Calculated properties

Compound & Case & Functional & Remark & Reaction energy (electronic) [eV] & Gibbs free energy of reaction at 200 °C and 1 bar partial pressure of each gas [eV] & Gibbs free energy of reaction at 300 °C and 1 bar partial pressure of each gas [eV] & Gibbs free energy of reaction at 400 °C and 1 bar partial pressure of each gas [eV] \\
\hline
reaction Ir(C2H4)2(acac)(g) + 5/2 H2(g) → Ir(s) + 2 C2H4(g) + 2 CO(g) + 3 CH4(g) & acac: acetylacetonate & RPBE//rev-vdW-DF2 & this method missed its lab check, putting depositions too far uphill & -1.39 & -4.16 & -4.74 & -5.30 \\
the reaction W(CH3)6(g) + 2 SiH3CH3(g) → WSi2(s) + C2H6(g) + 6 CH4(g) & - & rev-vdW-DF2 & this method missed its lab check, putting depositions too far uphill & -8.37 & -10.07 & -10.50 & -10.90 \\
reaction of gaseous IrH(PF$_{3}$)$_{4}$ with 1/3 Si$_{3}$H$_{8}$(g) to give solid IrSi, 4 PF$_{3}$(g) and 11/6 H$_{2}$(g) & - & RPBE//rev-vdW-DF2 & this method missed its lab check, putting depositions too far uphill & 0.33 & -3.06 & -3.69 & -4.32 \\
reaction Mo(PhEt)2(g) + 16 O2(g) → Mo(s) + 16 CO2(g) + 10 H2(g) & PhEt: ethylbenzene & optB88-vdW//rev-vdW-DF2 & this method missed its lab check, putting depositions too far uphill & -62.63 & -68.92 & -69.94 & -71.00 \\